Simulation summary

Task: estimate the DD-RSH-CAM result for substitutional vanadium on the As site in monoclinic As₂Se₃ (on the 4e site with 3 Se neighbours at a mean 2.42 Å) (remark: this method missed its lab check on levels).
Answer: emission width at 300 K (electron capture at charge 0) 0.34 eV

Task: estimate the DD-RSH-CAM result for the Ruᵢ defect in cubic ordered Mg₀.₂₅Zn₀.₇₅Se (space group P4̄3m, cubic) (an ordered alloy) (remark: a lower state may be missing; this method missed its lab check on levels).
Answer: emission width at 300 K (hole capture at charge 0) 0.32 eV

Q: What does hybrid DFT (HSE06) give for the Ba(Mg) defect in orthorhombic ordered Mg₀.₅Zn₀.₅O (space group Pmc2₁, orthorhombic) (an ordered alloy)?
A: The emission width at 300 K (electron capture at charge +1) is 0.55 eV.

Task: estimate the DD-RSH-CAM result for Sn on Zn's site in Zn4SeS3 (space group P-43m) (an ordered alloy) (remark: a charge may not be stable).
Answer: emission width at 300 K (hole capture at charge +1) 0.50 eV